Calculated properties

crystal & space group & theory & result \\
\hline
YCu4Si2 & Cmmm & r²SCAN & Y 4d partial density of states at the Fermi level per eV per Y atom 0.46; Cu 3d partial density of states at the Fermi level per eV per Cu atom 0.090; Si 3p partial density of states at the Fermi level per eV per Si atom 0.25 \\
Ni-Cu-Al compound Ni$_{3}$CuAl$_{4}$ & No. 123 & r²SCAN & Ni 3d partial density of states at the Fermi level per eV per Ni atom 0.40; Cu 3d partial density of states at the Fermi level per eV per Cu atom 0.052; Al 3p partial density of states at the Fermi level per eV per Al atom 0.21 \\